Computed values

(100)-oriented MnP-type NiSi surface (Pnma), 7.7 Å thick layer by PBE => average distance from each atom to its closest neighbor 2.284 Å, film thickness measured between the outermost atomic centers 6.746 Å, shortest nearest-neighbor distance 2.249 Å
(001)-oriented face-centered cubic Cd surface, 9.0 Å thick layer by PBE => E_surf 0.47 J/m2; vs lab value: Cd (phase not stated): mean surface energy 0.67 J/m² (573 K)
CdI2-type SnSe₂, germanium-on-tin substitution, site fraction 1/9 by SevenNet-l3i5+D3(BJ) (machine-learned potential) => substitutional energy 0.69 eV
(112̄0)-oriented InNbSi₂ surface (R3m), 3.4 Å thick layer by LDA => work function Φ 4.45 eV
(101̄0)-oriented wurtzite BP surface, 16.5 Å thick layer by PBE+D3(BJ) (remark: doubtful: it includes the strain energy of another functional's geometry) => E_surf 1.92 J/m2
(100)-oriented LiGaS₂ surface (Pmn2₁), 5.7 Å thick layer by PBEsol => CBM depth below vacuum 3.94 eV
MoTe₂, rhenium-on-molybdenum substitution in a sheet, 25% Re substitution by PBEsol => calculated largest energy gap near the Fermi level 0.575 eV, calculated E_gap (HOMO-LUMO) 0.000 eV
Nb₆AsP₅ (C2), titanium-on-niobium substitution (site 4 of 4), 8.33% Ti substitution by PBE => length of lattice vector a 4.758 Å, cell parameter along the b axis 11.49 Å, lattice parameter c 7.498 Å, mean dopant-site bond length (CN = 6) 2.542 Å, per-atom volume change ΔV/V0 -0.192 %
In3GaSe3S, Pb substituting for In (next to 1 In, 1 S and 2 Se) in a sheet, 8.33% Pb by r²SCAN => calculated largest energy gap near the Fermi level 1.156 eV, calculated E_gap (HOMO-LUMO) 0.000 eV
Cs2Ga2TeS3 (P1) by PET-OMat-S+D3(BJ) (machine-learned potential) => cell volume per atom 33.2 Å³ per atom
ordered Mg₀.₅Zn₀.₅SiO₃ (R3) by PBE => directionally averaged hole effective mass (harmonic mean) 2.788 m_e, G_VRH 102.9 GPa, E_VRH 263.0 GPa, frequency of the highest optical mode at Γ in the computed cell 783.0 cm⁻¹, energy of mixing ΔE_mix (reference states: ZnSiO₃ and MgSiO₃, both in space group R32) -9.586 meV/atom, ν (Hill average) 0.278
TaMoN₂ (P3̄m1) by PET-OMAD-S (machine-learned potential) => G_VRH 208.8 GPa, E_VRH 518.9 GPa, stiffness matrix element C11 530.0 GPa, stiffness matrix element C12 206.9 GPa, stiffness matrix element C13 213.6 GPa, stiffness matrix element C33 730.9 GPa
NiO (R3̄m), neutral oxygen-site vacancy, supercell size: 28 atoms by PBEsol => average outward displacement of the defect's nearest neighbors -0.124 Å, maximum change in position of a host atom 0.128 Å
chalcopyrite MgSiP₂ by MACE-MPA-0 (machine-learned potential) => formation energy -0.44 eV atom⁻¹
(010)-oriented GaBO₂S surface (Ima2), 13.5 Å thick layer by PBE => CBM depth below vacuum 5.05 eV
ordered Sn₀.₂₅Si₀.₂₅Ge₀.₅ (P3m1), indium-on-silicon substitution (site 3 of 3), site fraction 1/9 by PBE => length of lattice vector a 4.210 Å, lattice parameter c 20.49 Å, mean dopant-site bond length (CN = 4) 2.668 Å, per-atom volume change ΔV/V0 1.340 %